DFT results

With HSE06, we obtain for the complex formed by Bi at a substitutional site and C at a substitutional site in diamond cubic silicon (Fd-3m, cubic) a M_tot (q = +1) of 0 μB, a M_tot (q = 0) of 1 μB and a M_tot (q = -1) of 0 μB.
With HSE06, we obtain for the complex formed by C at the Ga position and the H interstitial in α-gallium nitride a M_tot (q = +2) of 0 μB and a M_tot (q = 0) of 0 μB.